lutetium chloride (C2/m) by r2SCAN + spin-orbit coupling → spin-splitting energy ΔE (VB) 0.00 meV, k-linear spin-splitting coefficient of the valence band 0.00 eV Å, energy separation of the spin-split conduction bands 0.00 meV, spin-splitting coefficient αCB 0.00 eV Å
Mg₂PdAl₃ (P6₃/mmc) by r²SCAN → elastic stiffness C11 157 GPa, elastic stiffness C12 62.0 GPa, elastic stiffness C13 48.5 GPa, elastic stiffness C33 196 GPa, elastic stiffness C44 50.5 GPa
Au₅In₄Ge (P1) by r²SCAN → plasma energy ħω_p 5.16 eV, Fermi-surface rms average of vF 8.11 ×10⁵ m/s, figure of merit ρ0λ 15.9 ×10⁻¹⁶ Ω m², smallest intraband plasma frequency 4.53 eV, ωp,max 5.80 eV, resistivity–mean free path product along the best axis 13.2 ×10⁻¹⁶ Ω m²
CdCm₆Si₂S₁₄ (P3) by r²SCAN → formation energy from the elements -1.77 eV/atom